DFT results

compound, space group, system, functional, remark, vacuum work function [eV]
PtCoGe, -, "(010)-cut slab, about 9 Å thick, orientation given in the ordered crystal's axes, with iridium in place of the outermost cobalt", PBEsol, -, 5.16
TaPt, P4/mmm, "(110) surface, 5.9 Å film", r2SCAN+SOC, -, 4.54
WMo, P4/nmm, "(100) surface, 11.1 Å film", N12, -, 4.32
YPd2Sn(10-10) slab, P63/mmc, 11.8-Å-thick slab, HSE06, -, 3.52
YNb2B6, -, "(10-10)-cut slab, t_film ≈ 14 Å, surface ∥ parent {11-20}_hex, Ta replacing the outermost Nb", TM, -, 5.18
Fe4ZnGa(110) slab, C2/m, 3.5-Å-thick slab, PBEsol, -, 4.05
AgCu2Al4, R-3m, "(0001) surface, 15.3 Å film", PBEsol, -, 3.98
ZrMoTe4, Cm, "freestanding sheet, layer count 2", v2-sregTM, -, 5.32
VCo4Ga3(100) slab, I4/mmm, 4.0-Å-thick slab, r2SCAN, doubtful, 4.61
YNi4ZnSn2(11-20) slab, R-3m, 8.4-Å-thick slab, HISS, -, 4.38
Ti7Rh(100) slab, Immm, 6.1-Å-thick slab, r2SCAN, -, 3.46
La2AuCu, -, "(110)-cut slab, about 8 Å thick, orientation given in the ordered crystal's axes, with platinum in place of the outermost gold", HSE06, doubtful: this k-mesh is coarse for a metal, 2.95